Calculations on Ca₅Ru₂Ge [I4/mcm] with r2SCAN yield a net magnetic moment μ of 0.3 Bohr magnetons per atom.

Calculations on As₂Te₂S [P2₁/c] with r²SCAN+rVV10 yield a net magnetic moment μ of 0.0 Bohr magnetons per atom.